First-principles data

gaseous Fe(CO)3(thf), name: tricarbonyl(tetrahydrofuran)iron by ωB97M-V without VV10//ωB97X-D3(BJ) -> dipole moment 7.34 D
gaseous Sc(CH3NCH2)(N(CH3)2)2 by ωB97X-D3(BJ) -> dipole moment 0.98 D
gaseous RhH(EtCp)(GeH3)(CO) by ωB97X-D3(BJ) -> dipole moment 3.22 D
gaseous Hf(GeH3)(NMe2)3, name: tris(dimethylamido)(germyl)hafnium by ωB97M-V without VV10//ωB97X-D3(BJ) -> dipole moment 4.10 D
gaseous RhH(SiCl3)Cl(PF3) by ωB97X-D3(BJ) -> dipole moment 3.42 D
gaseous Y(NCO)3, name: tris(isocyanato)yttrium by ωB97M-V without VV10//ωB97X-D3(BJ) -> dipole moment 0.03 D
gaseous CH3SiHClSi(CH3)2CH3 by ωB97X-D3(BJ) -> dipole moment 2.40 D
gaseous Mo(hfac)3, from the crystal with space group P-3, Z = 6 per primitive cell by rev-vdW-DF2 -> dipole moment 0.10 D, Mo-O bond length (avg.) 2.030 angstrom
gaseous Sn(Me-amd)2, name: bis(N,N'-dimethylacetamidinato)tin by ωB97M-V without VV10//ωB97X-D3(BJ) -> dipole moment 2.70 D
gaseous Sb(NCO)3, name: tris(isocyanato)antimony by ωB97M-V without VV10//ωB97X-D3(BJ) -> dipole moment 3.94 D